Simulation summary

formula; system; theory; result
gaseous AlH2(NHtBu); name: (tert-butylamido)dihydridoaluminium; ωB97X-D3(BJ); "Hirshfeld charge on the Al atom 0.48 e; Hirshfeld charge on each lone H on the central Al -0.17 e; Hirshfeld charge on the tert-butylamido ligand -0.15 e"
gaseous AlMe2(CH2Ph)⁻; doublet, anion of: (benzyl)dimethylaluminium; ωB97X-D3(BJ); "Hirshfeld charge on the Al atom 0.10 e; Hirshfeld charge on each methyl ligand -0.33 e; Hirshfeld charge on the benzyl ligand -0.44 e; Hirshfeld spin population on the Al atom 0.74; Hirshfeld spin population on each methyl ligand 0.08; Hirshfeld spin population on the benzyl ligand 0.10"